With r2SCAN with a full core hole, we obtain for an O atom (neighbours Ga at 1.91 Å (which has 4 O), Zn at 1.92 Å (4 O), Zn at 1.97 Å (3 O), Zn at 2.06 Å (3 O); 2.77 Å from the defect) at an O vacancy (charge 0; the missing O was bonded to 4 Zn; nearest metals Zn at 1.6 Å, Zn at 1.7 Å, Zn at 1.7 Å, Zn at 1.9 Å and Zn at 3.7 Å) in amorphous Ga-Zn-O with Ga:Zn = 1:5 (1 eV broadening, energy scale calibrated to ZnO's measured peak) (remark: such values missed their lab check; a learned potential made the glass) an O K-edge absorption onset at a cross section of 0.25 Mb of 531.99 eV, an O K-edge XAS intensity-weighted average energy (IWAE, 528–548 eV) of 538.99 eV, an O K-edge NEXAFS peak position (1st of 2) of 537.3 eV and an O K-edge absorption peak energy (2nd of 2 peaks) of 546.2 eV.

With LAK with a full core hole on r2SCAN geometries, we obtain for an O atom (of a hydroxyl; neighbours Ga at 1.97 Å (which has 5 O), Ga at 2.03 Å (5 O); H at 0.976 Å; 0.98 Å from the defect) at interstitial H (charge +1; as a hydroxyl; nearest metals Ga at 2.5 Å, Ga at 2.5 Å, Ga at 2.7 Å, Ga at 2.7 Å and Ga at 2.8 Å) in amorphous oxide with a metal composition of In:Ga:Zn = 1:4:1 (1 eV broadening, energy scale calibrated to ZnO's measured peak) (remark: such values missed their lab check; a learned potential made the glass) an O K-edge absorption onset at a cross section of 0.25 Mb of 533.98 eV, an O K-edge XAS intensity-weighted average energy (IWAE, 528–548 eV) of 539.75 eV, an O K-edge NEXAFS peak position (1st of 3) of 536.0 eV, an O K-edge absorption peak energy (2nd of 3 peaks) of 538.4 eV and an energy of the 3rd of 3 absorption maxima at the oxygen K edge of 543.7 eV.

With r2SCAN with half a core hole, we obtain for an O atom (neighbours Zn at 1.82 Å (which has 3 O), In at 2.07 Å (6 O), In at 2.12 Å (5 O)) in low-density a-InGaZnO4 (ρ = 4.75 g/cm³) (defect-free, quenched sample 7, 1 eV broadening, energy scale calibrated to ZnO's measured peak) (remark: such values missed their lab check; a learned potential made the glass) an O K-edge absorption onset at a cross section of 0.25 Mb of 530.94 eV, an O K-edge XAS intensity-weighted average energy (IWAE, 528–548 eV) of 538.79 eV, an O K-edge NEXAFS peak position (1st of 3) of 533.5 eV, an O K-edge absorption peak energy (2nd of 3 peaks) of 536.3 eV and an energy of the 3rd of 3 absorption maxima at the oxygen K edge of 541.7 eV.

Calculations on an O atom (neighbours Zn at 1.92 Å (which has 4 O), Zn at 2.02 Å (5 O), In at 2.15 Å (5 O), In at 2.23 Å (6 O)) in amorphous In-Zn-O with In:Zn = 2:1 (defect-free, quenched sample 7, 1 eV broadening, energy scale calibrated to ZnO's measured peak) with LAK with a full core hole on r2SCAN geometries (remark: such values missed their lab check; a learned potential made the glass) yield an O K-edge absorption onset at a cross section of 0.25 Mb of 531.76 eV, an O K-edge XAS intensity-weighted average energy (IWAE, 528–548 eV) of 538.43 eV, an O K-edge NEXAFS peak position (1st of 4) of 533.1 eV, an O K-edge absorption peak energy (2nd of 4 peaks) of 537.5 eV, an energy of the 3rd of 4 absorption maxima at the oxygen K edge of 538.8 eV and an O K-edge XANES peak energy (peak 4 of 4) of 544.2 eV.

Calculations on an O atom (neighbours Ga at 1.86 Å (which has 4 O), Zn at 2.00 Å (4 O), Zn at 2.01 Å (4 O), Zn at 2.15 Å (4 O)) in amorphous Ga-Zn-O with Ga:Zn = 2:1 (defect-free, quenched sample 8, rearranged to a lower form, 1 eV broadening, energy scale calibrated to ZnO's measured peak) with r2SCAN with half a core hole (remark: such values missed their lab check; a learned potential made the glass) yield an O K-edge absorption onset at a cross section of 0.25 Mb of 532.72 eV, an O K-edge XAS intensity-weighted average energy (IWAE, 528–548 eV) of 538.92 eV and a photon energy hν of the single maximum in the O K-edge photoabsorption cross-section of 538.1 eV.

With LAK with a full core hole on r2SCAN geometries, we obtain for an O atom (neighbours Ga at 1.85 Å (which has 4 O), Ga at 1.97 Å (5 O), In at 2.25 Å (6 O), In at 2.63 Å (6 O)) in amorphous In-Ga-Zn oxide (In:Ga:Zn = 3:2:1) (defect-free, quenched sample 3, 1 eV broadening, energy scale calibrated to ZnO's measured peak) (remark: such values missed their lab check; a learned potential made the glass) an O K-edge absorption onset at a cross section of 0.25 Mb of 532.43 eV, an O K-edge XAS intensity-weighted average energy (IWAE, 528–548 eV) of 538.29 eV and a photon energy hν of the single maximum in the O K-edge photoabsorption cross-section of 534.4 eV.

With r2SCAN with a full core hole, we obtain for an O atom (neighbours Zn at 1.97 Å (which has 4 O), Zn at 1.98 Å (5 O), In at 2.10 Å (6 O), In at 2.27 Å (5 O)) in amorphous oxide with a metal composition of In:Ga:Zn = 1:1:4 (defect-free, quenched sample 6, 1 eV broadening, energy scale calibrated to ZnO's measured peak) (remark: such values missed their lab check; a learned potential made the glass) an O K-edge absorption onset at a cross section of 0.25 Mb of 531.50 eV, an O K-edge XAS intensity-weighted average energy (IWAE, 528–548 eV) of 538.57 eV, an O K-edge NEXAFS peak position (1st of 2) of 532.9 eV and an O K-edge absorption peak energy (2nd of 2 peaks) of 537.4 eV.

With LAK with a full core hole on r2SCAN geometries, we obtain for an O atom (neighbours Ga at 1.82 Å (which has 5 O), Zn at 1.89 Å (4 O), Zn at 1.99 Å (3 O); 2.48 Å from the defect) at an O vacancy (charge 0; the missing O was bonded to 2 Ga and 2 Zn; nearest metals Zn at 1.6 Å, Ga at 1.6 Å, Zn at 2.2 Å, Ga at 2.3 Å and Ga at 3.2 Å) in amorphous Ga-Zn-O with Ga:Zn = 5:1 (1 eV broadening, energy scale calibrated to ZnO's measured peak) (remark: such values missed their lab check; a learned potential made the glass) an O K-edge absorption onset at a cross section of 0.25 Mb of 532.11 eV, an O K-edge XAS intensity-weighted average energy (IWAE, 528–548 eV) of 538.69 eV, an O K-edge NEXAFS peak position (1st of 2) of 536.0 eV and an O K-edge absorption peak energy (2nd of 2 peaks) of 542.0 eV.